{"formula": "O vacancy with 2 La in place of 2 Hf beside it near the interface of amorphous HfO2 on monolayer WS2", "case": "at a depth of 1.1 Å in amorphous HfO2 from interface 1", "xc": "r2SCAN+rVV10", "remark": "one site in one model; one charge is only metastable; a nearby site is lower; a lower state of another sort isn't counted; the same calculation in HSE06 missed its lab check", "energy separation from the monolayer WS2 VBM up to the (+1/0) transition level [eV]": -0.72}